DFT results

Measurements on unstrained BeO (P63mc) find a static permittivity of 6.8 (ceramic, at 1 MHz). Calculations on wurtzite beryllium oxide in P6₃mc, No. 186 ([11̄00], [112̄0] shear strain component = +4.5%) with r2SCAN yield a static dielectric constant of 7. Calculations on tetragonal Ga₄Al₂P₃As₃ in P4̄m2, No. 115 ([100] axis strained uniaxially by +1.5%) with r2SCAN yield a static dielectric constant of 12. With PBEsol, we obtain for tetragonal ordered Na₀.₅Li₀.₅InO₂ in I4̄, No. 82 a static dielectric constant of 8. With PBEsol, we obtain for monoclinic SrCa₂Cd₃O₆ in C2/m, No. 12 a static dielectric constant of 20.